First-principles data

formula	space group	system	theory	remark	result
the reaction Co(tmeda)Cl2* + SiH3* → Co(tmeda)Cl* + SiH3Cl* on Si-terminated CoSi2(111)	-	tmeda: tetramethylethylenediamine	r²SCAN+rVV10//rev-vdW-DF2	this method puts whole depositions too far uphill	reaction energy at infinite separation of the adsorbed species 0.92 eV
Y<sub>2</sub>Si<sub>2</sub>O<sub>7</sub> in non-crystalline form	-	reaction Si-O + NH3 → Si-NH2 + H-O of one molecule with one Si-O bond, at one 1.64 Å bond picked as typical, with the attacked Si bonded to 4 O, and the leaving O to 1 Si and 2 Y at angles of 121° and 128° to the bond, at the transition state	r²SCAN+rVV10	a learned potential made the glass; other bonds change too; the highest of 4 saddles; the H passes by way of another atom; a higher saddle may lie on the way	d(Si–O) between the attacked and leaving atoms 2.57 angstrom; internuclear distance r between the attacked silicon and the nitrogen of the attacking molecule 1.76 angstrom; d(N_molecule–H_transferred) 2.34 angstrom; distance between the leaving O and the transferred H 1.00 angstrom
Mo2N	I41/amd	K on Mo's site	PBEsol on r²SCAN geometries	not checked against measurements; the host's order may not be its lowest; the perfect host can distort, which makes this less sure	defect formation energy of dissolved K, chemical potentials fixed by bulk K and bulk Mo 3.21 eV
reaction [Mn(C<sub>6</sub>H<sub>6</sub>O<sub>7</sub>)(H<sub>2</sub>O)<sub>3</sub>] + H<sub>2</sub>O ⇌ [Mn(C<sub>6</sub>H<sub>5</sub>O<sub>7</sub>)(H<sub>2</sub>O)<sub>4</sub>]⁻ + H⁺ in aqueous solution	-	ligand, in any protonation state: citrate	ωB97M-V/SMD//B3LYP-D4 with 12 explicit outer waters	this method missed its lab check; the method's mean absolute error on like measurements is 1.6 log units	negative base-10 logarithm of the acid dissociation constant at 25 °C 2.6; standard free energy of reaction (ΔG°_r, 25 °C) 14.8 kJ/mol
an extra Sc atom in organosilicate glass (SiCOH) with one methyl group to three Si	-	charge +2, mean over cells' lowest sites	r²SCAN	this method missed its lab check; the glass is a bond-switching model	distance from Sc to its nearest neighbor 2.25 angstrom
a free-standing (001) film of 6 cation layers cut from polar orthorhombic (Pca21) ZrO2	-	polar axis c, with 1 × (NH2⁻ added on the positive face and H⁺ added on the negative face) per 27 Å² cell	r²SCAN on r²SCAN+rVV10 geometries	not checked against measurements; rough, as the bare film leaves this phase	NH<sub>3</sub> adsorption energy per pair of charges placed on the faces, relative to the clean slab (negative if exothermic) -0.066 eV
bare GaN(10-10) surface	-	ordered monolayer of the sulfonic acid C10H5F17O3S (R-SO3H → RSO3* + H*, R = 1H,1H,2H,2H-perfluorodecyl, H* on a surface anion), 2.03 molecules per nm², 1 per cell	rev-vdW-DF2	-	number of gauche defects in the chains 0 per cell; ⟨N<sub>bonds</sub>⟩ (molecule–surface) 2 per molecule; mean bond length between adsorbate O and surface Ga 1.98 angstrom
MoF<sub>6</sub>* dissociation to MoF<sub>5</sub>* + F* on CO/Mo(110) with 10.7 CO species/nm²	-	1.12 nm² cell	rev-vdW-DF2	this method missed its lab check on clean surfaces' barriers; it binds differently on the clean surface; the clean surface's value is doubtful	transition-state energy relative to that on the clean surface, both referenced to the gas phase 2.02 eV
P on the Al site at the coincidence interface between Al<sub>3</sub>Sc(111) and N-terminated TaN(0001) in the WC structure	-	most stable site, one solute atom per 0.87 nm², matched at 1:4 surface cells, rotated by 0°, TaN strained by -1.6% and -1.6%	r²SCAN	an idealized interface, with no sites tried inside the TaN	shortest P–Sc interatomic distance involving the solute 2.61 angstrom; shortest P–Al interatomic distance involving the solute 2.84 angstrom; Bader charge of the phosphorus solute -1.79 e; atomic volume of the P solute (Voronoi) 17.0 Å³
decomposition of adsorbed SiH<sub>3</sub>Cl to adsorbed SiH<sub>3</sub> and adsorbed Cl on silicon-terminated C54 TiSi<sub>2</sub>(111) with 15.4 preadsorbed fluorine atoms per square nanometer	-	1.36 nm² cell	harmonic transition-state theory on r²SCAN+rVV10//rev-vdW-DF2	the same calculation in rev-vdW-DF2 missed its lab check on clean surfaces' barriers; the layer has a lower arrangement that the search missed; the barrier may be too high, as the path starts above the reactants' lowest state; the surface itself rearranges; counts from the reactant's rearranged layer; the top may be too high, as its layer is in a higher form than the reactant's; may include a further rebuilding of the surface	common logarithm of the reaction probability per surface collision from the gas phase at 300 °C, layer blocking not included -20.2
first intermediate of Si–O bond scission in SiF<sub>3</sub>-OSi(OH)<sub>3</sub> (SiO<sub>2</sub> cluster model) by H<sub>3</sub>PO<sub>4</sub> in water	-	1 further explicit water, etchant at 1 mol/L, associative path; at this point: adduct	ωB97M-V/SMD//B3LYP-D4	-	Si(central)–O(leaving) Wiberg index 0.68; charge of the central Si in Knizia's intrinsic atomic orbital scheme 2.04 e; IAO charge on the leaving O -1.02 e
Ga3AlP4	P-43m	Be on Al's site, an ordered alloy	DD-RSH-CAM	this method missed its lab check	most positive stable charge state 0.00 e; lowest charge state that is stable -1 e